{"formula": "ordered In0.6Al0.4P", "sg": "I-4m2, No. 119", "xc": "r²SCAN", "lowest zone-centre optic mode frequency (negative when imaginary) [cm-1]": 58.90, "average lattice thermal conductivity at 300 K [W/(m K)]": 27.40, "phonon thermal conductivity perpendicular to the c-axis at 300 K [W/(m K)]": 32.91, "average lattice thermal conductivity of the isotopically pure crystal at 300 K [W/(m K)]": 27.48}
{"formula": "La-Ni-Cu compound La2NiCu", "sg": "Amm2, No. 38", "xc": "GGA-PBEsol", "lowest zone-centre optic mode frequency (negative when imaginary) [cm-1]": 70.56}
{"formula": "TlInRuH6 (thallium indium ruthenium hydride)", "sg": "P312, No. 149", "xc": "LDA", "calculated min. direct gap [eV]": 1.228}
{"formula": "rock-salt PbSe", "case": "+1.5% shear deformation between [110] and [001]", "xc": "HSE", "calculated E_gap [eV]": 0.68, "expt.": "unstrained PbSe (Fm-3m): band gap = 0.27 eV (approximate)"}
{"formula": "Co-Ni-Ru compound Co3NiRu4", "sg": "Im-3m, No. 229", "xc": "WC", "net magnetization [μB/atom]": 0.66}
{"formula": "Cs2AuBr (cesium gold bromide)", "sg": "Fm-3m, No. 225", "xc": "vdW-DF-cx", "lowest zone-centre optic mode frequency (negative when imaginary) [cm-1]": 56.88}
{"formula": "KAlSi (potassium aluminum silicide)", "sg": "P63/mmc, No. 194", "xc": "GGA-PBEsol", "E_f [eV atom⁻¹]": -0.02}
{"formula": "MgZn3S2Te2", "sg": "C2, No. 5", "case": "-1.6% strain applied along the [100] axis", "xc": "AM05", "calculated E_gap [eV]": 1.57}
{"formula": "Ga2Al3PBi4", "sg": "R3m, No. 160", "case": "at the lattice parameters of Ga2Al3PSb4", "xc": "r²SCAN", "average nearest-neighbour interatomic distance [Å]": 2.566, "average distance from the Bi site to its 4 nearest neighbors [Å]": 2.646}
{"formula": "Sc-Zr-In compound ScZr4In", "sg": "Cmmm, No. 65", "xc": "optPBE-vdW", "density of states within about 0.2 eV of the Fermi energy [states/eV per atom]": 1.227}
{"formula": "V-Ag-Ga compound VAgGa", "sg": "P4/nmm, No. 129", "xc": "HSE", "V/N [Å3/atom]": 15.3}
{"formula": "Rb2MgI2Cl2", "sg": "I4/mmm", "xc": "GGA-PBEsol", "C33 [GPa]": 38.20, "C44 [GPa]": 4.31, "highest Gamma-point phonon wavenumber of the calculated cell [cm-1]": 332.9, "Poisson's ratio ν_H in the Hill approximation": 0.315, "longitudinal acoustic velocity (polycrystalline average) [km s⁻¹]": 2.723, "shear sound speed (polycrystalline) [km s⁻¹]": 1.414}
{"formula": "ordered Si0.5Ge0.5", "sg": "Pmma, No. 51", "case": "biaxially strained by +1.5% in the (010) plane", "xc": "r²SCAN", "elastic strain energy [meV atom⁻¹]": 5.544, "average in-plane stress (tensile positive) [GPa]": 2.881}
{"formula": "YNaSTe", "sg": "R3m, No. 160", "case": "at the lattice parameters of YInSTe", "xc": "optB88-vdW", "calculated min. direct gap [eV]": 1.669}
{"formula": "ZrAu5Sb", "sg": "P4/mmm", "xc": "HSE", "bulk elastic modulus [GPa]": 106}
{"formula": "Te5Se3O18", "sg": "R3", "xc": "rVV10", "bulk elastic modulus [GPa]": 49}
{"formula": "Ba2SrCaBi2Br2", "sg": "R3m, No. 160", "xc": "rev-vdW-DF2", "electron effective mass m* [m_e]": 0.19}
{"formula": "Ti-Pd-Ni-Al compound TiPdNiAl", "sg": "F-43m, No. 216", "xc": "r²SCAN", "a-axis lattice constant [Å]": 6.046, "calculated density [g/cm³]": 7.213, "average nearest-neighbour interatomic distance [Å]": 2.618}
{"formula": "Cu2HfP2 (copper hafnium phosphide)", "sg": "P-3m1, No. 164", "case": "at p = 8 GPa", "xc": "HSE12s", "density of states within about 0.2 eV of the Fermi energy [states/eV per atom]": 0.077}
{"formula": "Ag2HgSnS2Se2", "sg": "Fmm2, No. 42", "case": "biaxially strained by -2.4% in the (001) plane", "xc": "r²SCAN", "elastic strain energy [meV atom⁻¹]": 4.176, "average in-plane stress (tensile positive) [GPa]": -1.077}
{"formula": "YCd2SbO6", "sg": "R3", "case": "+2.25% shear strain between [0001] and [11-20]", "xc": "HSE", "calculated min. direct gap [eV]": 3.526, "elastic strain energy [meV atom⁻¹]": 1.571, "shear stress τ [GPa]": 1.708}
{"formula": "BaIr2Si2 (barium iridium silicide)", "sg": "I4/mmm, No. 139", "case": "at the lattice parameters of BaCo2Si2", "xc": "TM", "density of states within about 0.2 eV of the Fermi energy [states/eV per atom]": 0.327}
{"formula": "CsIF6", "sg": "R-3", "case": "-2% biaxial strain in the (10-10) plane", "xc": "vdW-DF3-opt2", "elastic strain energy [meV atom⁻¹]": 2.363, "average in-plane stress (tensile positive) [GPa]": -0.888}
{"formula": "CaHgAsCl", "sg": "R-3m, No. 166", "xc": "B3LYP", "calculated E_gap [eV]": 0.83}